Crystal	Space group	Case	Theory	Remark	Result
wurtzite Ga0.75Sc0.25N with Y on 16.7% of the cation sites	-	stress-free, one quasi-random Ga28Sc12Y8N48 cell, lowest unconstrained path found for polarization reversal in 48 formula units	r²SCAN+rVV10	-	volume per cation site (at the transition state) 26.15 Å³; c/a ratio (at the transition state) 1.510; calculated band gap (at the transition state) 2.28 eV
Rh_3 on H-terminated Si(100)-(2×1), one H per dimer atom	-	most stable structure found, including reactions with the surface	r²SCAN+rVV10	this method missed its lab check; an atom lies within the surface; it reacts with the surface, and a lower structure may well be missing	binding energy per atom against isolated adatoms (positive if bound) 0.58 eV; energy per atom relative to the bulk metal 0.44 eV; binding energy per atom against free atoms (positive if bound) 5.35 eV
vacuum-separated HfO₂ (001) slab containing 6 cation planes and constructed from the non-centrosymmetric orthorhombic structure (space group Pca2_1)	-	bulk polarization along c, 1×2 supercell, OH⁻ on the positive termination and H⁺ on the negative one, each at a coverage of 2 per 52 Å² cell	r²SCAN+rVV10	not checked against measurements; sensitive to the arrangement of H; the k-mesh can miss a band edge	ionisation energy (polarization's positive face) 6.91 eV; ionisation energy (polarization's negative face) 5.83 eV; electron affinity (polarization's positive face) 2.72 eV; electron affinity (polarization's negative face) 1.64 eV; calculated band gap (counting any surface states) 4.19 eV
W(110) with a (2×1) array of threefold-coordinated O adatoms at a coverage of 0.5 ML	-	reaction aniline → NHPh* + H* (by N-H scission, on the surface's metal atoms), 1.13 nm² of surface per supercell	rev-vdW-DF2//r²SCAN+rVV10	r2SCAN+rVV10 missed its lab check on barriers	activation barrier (from the adsorbed state) 1.09 eV; transition-state energy (relative to the separated reactants) -0.09 eV
clean copper (111) surface	-	reaction Hf(OtBu)4 → Hf(OtBu)3* + OtBu* (Hf(OtBu)4 = tetrakis(tert-butoxo)hafnium), 1.48 nm² supercell, gas pressure 10 Pa	transition-state theory on r²SCAN+rVV10	this method missed its lab check on sticking probabilities; crowded by its periodic images	Arrhenius activation energy of the reaction from the adsorbed state (250 °C) 0.58 eV; log10 of the prefactor of the reaction from the adsorbed state in s⁻¹ (250 °C) 13.8; log10 of the rate constant of the reaction from the adsorbed state in s⁻¹ (250 °C) 8.2; log10 of the reverse rate constant in s⁻¹ (250 °C) 2.7; log10 of the forward rate per site in s⁻¹, ignoring the reverse reaction (250 °C) 4.0
interfacial Zr at coincident Mo(001)/TiN(001)	-	area per solute 0.79 nm², supercell with 8:9 surface cells, rotation angle 45°, in-plane strains in TiN of -0.7% and -0.7%	RPBE	not checked against measurements; an idealized interface, with no sites tried inside the TiN	segregation energy from a substitutional site in bulk Mo (negative if bound) (most stable site) -1.41 eV
wurtzite GaN	-	F-for-N substitution, q = +2	r2SCAN	such values missed their lab check	initial-state N 1s binding-energy shift from the perfect crystal (mean over 12 atoms 3.2 Å from the defect's centre) 0.95 eV
rupture of the Si–N linkage of Si(NH₂)₃–NHSi(NH₂)₃ (a molecular model of silicon nitride) by HF and H₃O⁺ acting together in water	-	associative mechanism, 3 additional explicit waters, preformed etchant complex at 1 mol/L	r²SCAN-D4/SMD//B3LYP-D4	this method missed its lab check; in ωB97M-V/SMD it lies below a neighboring minimum, so is no barrier from that side	Gibbs energy of the sixth transition state relative to the separated reactants (H transfer, 25 °C) -141.7 kJ/mol
Cu atom dissolved interstitially in amorphous AlN	-	averaged over the lowest-energy site in each cell	HSE06 on r²SCAN geometries	not checked against measurements; a learned potential made the glass; a charge between them is left out, as it didn't stay on the guest	transition level above valence band (+1/-1) 2.61 eV
GaAs(100)-(2×2), ending in As dimers with one H each	-	etch step *AsH + HCl(g) → Cl (on 2 Ga) + *AsH-H (HCl splitting its H-Cl bond), periodic surface cell, 1.28 nm² in area	HSE06-D3(BJ)//r²SCAN+rVV10	not checked against measurements	adsorption energy before reaction (negative if bound) -0.38 eV; reaction energy (from the separated reactants to the product) -0.57 eV
4H-SiC	-	Ga–vacancy complex (Ga(Si)–Va(C)), Si on h and C on k, m = 1 μB at charge 0, m = 0 μB at charge -1, q = 0 in a metastable configuration	r2SCAN	a lower electronic state was found; from an extrapolated curve; such barriers missed their lab check, and real ones can be far lower	classical capture barrier from the configuration-coordinate curves (hole capture at charge -1) 1.49 eV
amorphous SiO₂ with 4.1 OH/nm²	-	reaction O-SiHMe(OEt)* + H2O → O-SiHMe(OH)* + EtOH (co-reactant's ligand exchange; following O-H* + SiHMe(OEt)2 → O-SiHMe(OEt)* + EtOH; the grafted Si is bonded to one O of the surface), slab model with a 1.45 nm² lateral cell	r²SCAN+rVV10	not checked against measurements; one patch of a glass that a learned potential made	adsorption energy before reaction (negative if bound) -0.50 eV; reaction energy (from the separated reactants to the separated products) 0.25 eV; reaction energy (from the separated reactants to the separated products, at the best site found) 0.20 eV; reaction energy (from the separated reactants to the adsorbed products, before desorption) -0.20 eV; desorption energy of the gaseous product 0.45 eV
monoclinic ZrO2	P21/c	Os on Zr's site, net spin 1 μB at charge +3 and 2 μB at charge +2	DD-r²SCAN	-	mass-weighted displacement ΔQ between the charge states (+3/+2) 1.94 amu^½ Å; largest displacement of an atom between the charge states (+3/+2) 0.12 Å
the reaction MoO2* → MoO* + O* on Si-terminated tetragonal MoSi2(112) precovered with 12.1 O per nm²	-	1.24 nm² cell	rev-vdW-DF2	this method missed its lab check on clean surfaces' barriers; the layer has a lower arrangement that the search missed; the surface itself rearranges; the layer rearranges into a higher form than its reference, and a lower one may exist; may include a further rebuilding of the surface; the clean surface was searched harder than the layer	energy of the transition state less that on the clean surface, both relative to the gas 1.62 eV
one Ti atom on a free-standing 1H-MoS₂ sheet missing one complete MoS_6 trigonal prism	-	-	r²SCAN+rVV10	not checked against measurements; the top is a crossing of two electronic states; the empty opening is metastable; assumes that the spin changes freely; leaving the opening costs more	barrier to pass through the sheet from where it lands 0.24 eV
argutite (GeO₂)	-	Ta in an interstitial position, dopant-favourable growth limit, μ_Ta − μ_Ta(elemental) = -4 eV	r²SCAN with HSE06 band edges	a lower state may be missing; not converged with the cell's size; not checked against measurements	formation energy with Fermi level at valence band top (charge +2) 2.93 eV